First-principles data

Formula & Symmetry & Case & Method & Remark & Lowest phonon scattering resonance frequency (sharp or broad) from phase-shift analysis [THz] \\
\hline
3C-carborundum & - & Ag substituting for Si, charge-neutral, N↑ − N↓ = 3 & r2SCAN + T-matrix & not checked against measurements; leaves out scattering by the defect's spin or reorientation & 3.8 \\
rutile stannic oxide & - & tin monovacancy (V_Sn), q = -4 & HSE06 (partly with r2SCAN force constants) + T-matrix & not checked against measurements; the defect's scattering is probably a little low; a charged defect's resonance can depend on the cell's size; the change in the bonds probably reaches beyond the atoms calculated; a lower structure may have been missed; this charge state may not be the stable one & 2.6 \\
wurtzite zinc(II) oxide & #186 & Cd substituting for Zn, neutral charge state & PBEsol (partly with r2SCAN force constants) + T-matrix & not checked against measurements & 2.1 \\
hexagonal gallium(III) nitride & - & Ag substituting for Ga, q = -2 & HSE06 (partly with r2SCAN force constants) + T-matrix & not checked against measurements; the defect's scattering is probably a little low; a charged defect's resonance can depend on the cell's size & 2.3 \\
α-aluminium oxide & - & As substituting for Al, charge state -2, As relaxed off-center & PBEsol (partly with r2SCAN force constants) + T-matrix & not checked against measurements; the defect's scattering is probably a little low; a charged defect's resonance can depend on the cell's size & 2.9 \\
IGZO & #160 & Au substituting for In, ordered approximant, net defect charge +2 e & PBEsol (partly with r2SCAN force constants) + T-matrix & not checked against measurements; the defect's scattering is probably a little low; a charged defect's resonance can depend on the cell's size; the change in the bonds probably reaches beyond the atoms calculated; the real, disordered material conducts heat much less well & 2.4 \\
c-boron monoarsenide & - & Mo substituting for B, q = +1, spin state 2S = 2 & HSE06 (partly with r2SCAN force constants) + T-matrix & not checked against measurements; leaves out scattering by the defect's spin or reorientation; from a small supercell, whose images affect the defect strongly & 2.5 \\
beta-Si3N4 & P63/m & Se on N's site, 2c (on the threefold axis) N site, charge -1 & PBEsol (partly with r2SCAN force constants) + T-matrix & not checked against measurements; the defect's scattering is probably a little low; a charged defect's resonance can depend on the cell's size; this method makes the pure crystal's conductivity far too high & 4.0 \\